Calculated properties

Task: estimate the GGA-PBEsol result for antipolar orthorhombic (Pbca) ZrO2 with Al on 6.25% of the cation sites, compensating vacancies on 1.56% of the O sites and uncompensated vacancies on 3.12% of the O sites (stress-free, one quasi-random Zr30Al2O61 cell) (remark: not checked against measurements).
Answer: energy relative to the polar Pca21 phase 16.5 meV per formula unit

Task: estimate the r²SCAN+rVV10//rev-vdW-DF2 result for the dissociation step *CH₃C(CH)O → *CH₃CO + *CH on the (211) facet of Ir (remark: the same calculation in rev-vdW-DF2 missed its lab check).
Answer: activation barrier from the adsorbed reactant 1.05 eV

Q: What does transition-state theory on RPBE with r²SCAN+rVV10's prefactor give for a single Co adatom on 3% biaxially tensile-strained Mo(110) (remark: not checked against measurements; functionals disagree on its spin)?
A: The rate per path of hopping in the easiest direction (25 °C) is 140000 s⁻¹, the rate per path of hopping in the easiest direction (100 °C) is 4.2e+06 s⁻¹, the rate per path of hopping in the easiest direction (250 °C) is 1.9e+08 s⁻¹ and the rate per path of hopping in the easiest direction (400 °C) is 1.6e+09 s⁻¹.

Q: What does r2SCAN meta-GGA give for interstitial H in amorphous In-Zn oxide (In:Zn = 1:1) (charge -1, with H bonded to In at 1.88 Å, Zn at 1.99 Å, In at 2.16 Å, and 2.54 Å from the nearest O) (remark: a learned potential made the glass; this method's wavenumbers just missed their lab check)?
A: The highest harmonic wavenumber of H is 1341 cm-1 and the Bader charge of H is -0.46 e.

Q: What does rev-vdW-DF2 on r²SCAN+rVV10 geometries give for one HCl molecule in OH-containing amorphous SiO₂ (OH/Si molar ratio 1/6, cell composition Si₃₆O₇₅H₆) (at the minimum-energy site of one simulation cell, centre 3.33 Å from the closest atom of the guest-free glass, closest contact H···O = 2.00 Å) (remark: not checked against measurements; the glass is a bond-switching model)?
A: The solution energy (from the free gas, negative if bound) is -0.54 eV.

Task: estimate the r²SCAN-D4//ωB97X-D3(BJ) result for the bimolecular gas-phase exchange ZrCl₄ + SiH₂I₂ → ZrCl₃I + SiH₂ClI (remark: not checked against measurements).
Answer: reaction enthalpy at 298 K 0.8 kJ/mol

Q: What does GGA-PBEsol give for interstitial Hf in CoSi2 [Fm-3m] (remark: not checked against measurements)?
A: The formation energy relative to that of Hf's most stable site (extreme Co-rich limit, where a native defect costs no energy) is 0.00 eV, the formation energy relative to that of Hf's most stable site (extreme Si-rich limit, where a native defect costs no energy) is 0.00 eV and the formation energy relative to that of Hf's most stable site (chemical potentials midway between their two extremes) is 0.00 eV.

Q: What does RPBE + transition-state theory with r²SCAN vibrations give for Mo5Si3 [I4/mcm] (stoichiometric crystal) (remark: the same calculation in r2SCAN missed its lab check on diffusion in compounds; a lower path may exist)?
A: The Arrhenius activation energy at 300 °C of the net-transport (not tracer) diffusivity of Mo (along c) is 2.95 eV, the log10 of the net-transport (not tracer) diffusivity of Mo in cm²/s at 100 °C (along c) is -40.8, the log10 of the net-transport (not tracer) diffusivity of Mo in cm²/s at 300 °C (along c) is -26.9 and the log10 of the net-transport (not tracer) diffusivity of Mo in cm²/s at 400 °C (along c) is -23.1.

Task: estimate the HSE06 on r²SCAN geometries result for Ti_Si at the C-core 30° Shockley partial in the basal plane of silicon carbide (SiC) [P6₃mc] (4H polytype, Burgers vector 1/3⟨1-100⟩, line along ⟨11-20⟩, glide plane (0001), core structure: glide set, with its core atoms paired along the line, one defect per 12.3 Å of line) (remark: the same calculation in r2SCAN missed its lab check in Si).
Answer: binding energy to the dislocation (positive if they attract, charge 0) 0.64 eV

Task: estimate the r²SCAN+rVV10//rev-vdW-DF2 result for the dissociation of adsorbed Ta(NH)Cl₄ to adsorbed TaCl₄ and NH on N-terminated ε-TaN(101̄1) (remark: the same calculation in rev-vdW-DF2 missed its lab check; a bond is so stretched that an adsorbate may be little more than its pieces; the barrier may be far too high, as the path may not begin at the reactant's lowest pose).
Answer: activation barrier from the adsorbed reactant 1.52 eV

Q: What does HSE06 hybrid DFT give for Cr at an interstitial site (Crᵢ) in α-quartz silica (at the lowest point of the migration energy curve) (remark: not checked against measurements)?
A: The relaxation volume (charge +2, Fermi level at the valence band top) is 2.1 Å³ and the relaxation volume (charge +2, Fermi level at the conduction band bottom) is 35.8 Å³.

Task: estimate the transition-state theory on rev-vdW-DF2//r²SCAN+rVV10 result for MoOCl4 adsorbed on chlorinated monoclinic HfO₂(1̄11) slab with a terminal Cl density of 2.3 nm⁻² and a bridging Cl density of 6.9 nm⁻² (1.31 nm² periodic slab, gas held at 10 Pa) (remark: not checked against measurements; includes the strain of a crowded layer).
Answer: log10 of the equilibrium fractional coverage by the intact molecule, ignoring reactions (250 °C) -8.8

Q: What does r²SCAN-D4/SMD//B3LYP-D4 with 12 explicit outer waters give for ligand substitution in water ([VOF(OH)(H₂O)₃]⁺ + HF ⇄ [VOF₂(H₂O)₃]⁺ + H₂O) (remark: not checked against measurements, and ωB97M-V/SMD's mean absolute error on binding constants is 1.8 log units)?
A: The log10 of the equilibrium constant at 25 °C is 1.3.

Task: estimate the ωB97X-D3(BJ) result for gaseous WCl2Br3⁻ (triplet, anion of: tribromodichlorotungsten).
Answer: Hirshfeld charge on the W atom 0.30 e, Hirshfeld charge on each Cl atom -0.20 e, least positive Hirshfeld charge on one Br atom -0.35 e, most positive Hirshfeld charge on one Br atom -0.19 e, Hirshfeld spin population on the W atom 1.58 and Hirshfeld spin population on each Cl atom 0.06

Q: What does PBE0-D3(BJ) give for the gas-phase reaction Cu(OAc)2 → Cu(OAc) + OAc (remark: not checked against measurements)?
A: The bond dissociation enthalpy at 298 K is 350.8 kJ/mol and the reaction entropy at 298 K and 1 bar is 192 J/(mol K).

Task: estimate the r²SCAN + T-matrix and Boltzmann transport result for a vacancy on the Si sublattice of beta-silicon nitride (charge state -4, free-carrier scattering neglected, defect concentration 1 × 10²⁰ cm⁻³, directionally averaged) (remark: this method missed its lab check on dopants that give free carriers; the defect's scattering is probably a little low; this method makes the pure crystal's conductivity far too high; a lower structure may have been missed; this charge state may not be the stable one).
Answer: added thermal resistivity at 300 K 7.0 m K/kW